Computed values

Compound  Space group  System  Theory  Remark  Result
gaseous RuBr(CO)4  -  name: bromotetracarbonylruthenium  binary-encounter-Bethe (BEB) theory on G0W0 levels//ωB97X-D3(BJ)  not checked against measurements  total electron ionization (EI) cross-section maximum 21.6 Å²; energy of the electron-impact ionisation cross-section maximum 82 eV
interstitial carbon close to the interface of SiO2 with the (11-20) face of 4H-SiC  -  0.7 Å into the 4H-SiC from interface 2, bonded to 1 C + 3 Si at charge +2, bonded to 1 C + 3 Si at charge -2, Fermi level at the VBM of 4H-SiC, against graphite  HSE06 hybrid DFT  one site in one model; includes a wider rearrangement of the stack; the defect moves or rebonds away from this site; not converged with the cell's size; not checked against measurements  formation energy of the -1 charge state 4.45 eV; formation energy of the -2 charge state 6.51 eV
the aqueous cleavage of the Ge-O bond of Ge(OH)3-OGe(OH)3 (a cluster model of GeO2) by H3PO4  -  6 further explicit waters, etchant at 1 mol/L, an alternative to the lowest path found, associative path  ωB97M-V/C-PCM//B3LYP-D4  this method missed its lab check; rough, as a constrained structure stands in for a saddle  Gibbs free energy of activation ΔG‡ at 25 °C for the greatest climb from the reactants or any previously reached minimum 66.6 kJ mol⁻¹
monoclinic Ga2O3  -  Ca–vacancy complex (Ca_Ga–v_O), charge -1, on the O site with 3 Ga at 1.84 to 1.94 Å and the Ga site with 6 O at 1.94 to 2.07 Å, atom: O with 2 Ga at 1.80 to 1.90 Å and 1 Ca at 2.20 Å, 2.2 Å from the defect  PBEsol ΔSCF on r²SCAN geometries  such values missed their lab check  oxygen 1s core-electron binding energy minus its value at the same site in the defect-free lattice -0.96 eV; O 1s core-level shift with respect to the site-averaged pristine bulk value -1.18 eV
amorphous In-Ga oxide (In:Ga = 1:5)  -  Ga atom (bonded to 4 O; 2.24 Å from the defect) at an O vacancy (charge +2; the missing O was bonded to 3 Ga; nearest metals Ga at 1.4 Å, Ga at 2.2 Å, Ga at 2.4 Å, Ga at 3.4 Å and Ga at 3.5 Å)  HSE06 on r²SCAN geometries  such values missed their lab check; a learned potential made the glass; the structure isn't a minimum in HSE06; includes a lasting rearrangement of the glass  quadrupole interaction constant C_Q of the ⁷¹Ga nucleus 22.2 MHz
TiC  Fm-3m  Os migration by the vacancy mechanism, on Ti's site, paired with a vacancy of Ti, rich limits set by the pure elements or spontaneous vacancies, ignoring other compounds  optB86b-vdW on r²SCAN geometries  the same calculation in r2SCAN missed its lab check; a lower path may be missing; diffusion in real samples may be far faster  Ea for diffusion, equilibrium cv, Ti-rich 10.82 eV; Ea for diffusion, equilibrium cv, C-rich 9.96 eV
Cl elimination from adsorbed cyclo[C(CH2CH3)(SiCl2)CHCHCHCH] to cyclo[C(CH2CH3)(SiCl)CHCHCHCH]* and Cl* on the NiSi(010) surface terminated by both Ni and Si (axes b < a < c)  -  -  harmonic transition-state theory on r²SCAN+rVV10//rev-vdW-DF2  the same calculation in rev-vdW-DF2 missed its lab check on barriers; the saddle has no imaginary mode on a rigid slab  lg(k_fwd/s⁻¹) at 200 °C 8.9; lg(k_fwd/s⁻¹) at 300 °C 9.5; lg(k_fwd/s⁻¹) at 400 °C 10.0; log10(k_rev/s⁻¹) at 300 °C, per site at unit coverages 6.4
the reaction SiH4* + Cl* → SiH3* + HCl* on Si-terminated NiSi2(111) precovered with 9.5 Cl per nm²  -  1.15 nm² cell  optB88-vdW//rev-vdW-DF2  the same calculation in rev-vdW-DF2 missed its lab check on clean surfaces' barriers; the barrier may be too high, as the path starts above the reactants' lowest state; the surface itself rearranges; the layer rearranges into a higher form than its reference, and a lower one may exist; the clean surface's value is doubtful; it binds differently on the clean surface  ΔEa,app (covered − clean), with gas-phase reference states 2.67 eV
hydrolysis of the Al–N bond in the AlN cluster model AlF2(H2O)-NHAl(OH)2(H2O) by H2O in aqueous solution  -  3 further explicit waters, in pure water, hydrolysis  LC-ωPBE-D3(BJ)/SMD//B3LYP-D4  this method missed its lab check; includes the metal's uptake of water; the metal may hold too few waters; forms with a further bridge, which can be much lower, were left out  G_rel of the reactant complex (RC) at 25 °C, with the infinitely separated reactants set to zero -18.8 kJ mol⁻¹; relative Gibbs free energy of the Al–N cleavage TS at 25 °C (separated reactants = 0) 43.3 kJ mol⁻¹; ΔGPC relative to isolated reactants (T = 25 °C) -53.7 kJ mol⁻¹
a single Zn adatom on Rh(111)  -  unreacted with the surface  DFT (PBEsol)  the same calculation in r2SCAN+rVV10 missed its lab check  adatom binding energy Eb, free-atom reference (positive = bound) 2.00 eV
AlP  F-43m  cleavage on the (111) plane, cut between atomic planes 2.37 Å apart, with Al outermost on one side and P on the other  PBEsol on rescaled r²SCAN geometries  not checked against measurements; may depend on the slab's thickness  relaxed W_sep (1×1 cell, total for the two surfaces) 3.56 J m⁻²; sum of the unrelaxed surface energies of the two cleavage faces (γ1 + γ2) 3.64 J m⁻²
gas-phase protolysis Ru(acac)2(CO)2 + H2O2 → Ru(acac)(OOH)(CO)2 + Hacac  -  Hacac: acetylacetone (enol), acac: acetylacetonate  transition-state theory with Eckart tunneling on PBE0-D3(BJ)//ωB97X-D3(BJ)  the same calculation in ωB97M-V missed its lab check on rates; part of the path wasn't followed, so the barrier may be higher  log₁₀[k∞(100 °C)/(cm³ molec⁻¹ s⁻¹)] -19.5; log₁₀[k∞(200 °C)/(cm³ molec⁻¹ s⁻¹)] -17.4; log₁₀[k∞(300 °C)/(cm³ molec⁻¹ s⁻¹)] -16.7; log₁₀[k∞(400 °C)/(cm³ molec⁻¹ s⁻¹)] -16.3
amorphous oxide of In and Zn in the atomic ratio 2:1  -  O atom (bonded to 2 In and 1 Zn; to 2 In and 2 Zn without the defect; 3.99 Å from the defect) at an O vacancy (charge +2; the missing O was bonded to 3 In and 1 Zn; nearest metals In at 2.3 Å, In at 2.3 Å, In at 2.6 Å, Zn at 2.7 Å and In at 3.3 Å)  r2SCAN meta-GGA  such values missed their lab check; a learned potential made the glass; includes a lasting rearrangement of the glass  ¹⁷O quadrupole coupling C_Q (eQV_zz/h) 5.14 MHz; EFG asymmetry parameter η 0.41
wurtzite BeO  P63mc  Ca at the Be position  HSE06 hybrid DFT  -  distance between Ca and its nearest neighbor O in the +1 charge state 2.04 Å; distance of the Ca atom from the lattice site, charge +1 0.16 Å; distance between Ca and its nearest neighbor O in the 0 charge state 2.02 Å; distance of the Ca atom from the lattice site, charge 0 0.04 Å; distance between Ca and its nearest neighbor O in the -2 charge state 2.05 Å; distance of the Ca atom from the lattice site, charge -2 0.15 Å
zinc-blende InP  -  In-on-P antisite defect, charge -1, spin 1/2, about Cs symmetry, nucleus: In with 3 P at 2.58 Å and 1 In at 2.63 Å, 2.63 Å from the atom with the most spin  DD-PBE0 on HSE06 geometries  the isotropic part lacks core polarization  isotropic hyperfine coupling constant a_iso for ¹¹⁵In -111 MHz; anisotropic ¹¹⁵In hyperfine interaction constant b (A∥ = a + 2b) -0.65 MHz
SiO2  P42/mnm  rutile-type structure, in tension along [110], other stresses relaxed  r2SCAN meta-GGA  -  Si-O bond length (most elongated bond of this type) under a tensile strain of 0% 1.813 Å; Si-O bond length (most elongated bond of this type) under a tensile strain of 1% 1.835 Å; Si-O bond length (most elongated bond of this type) under a tensile strain of 2.5% 1.870 Å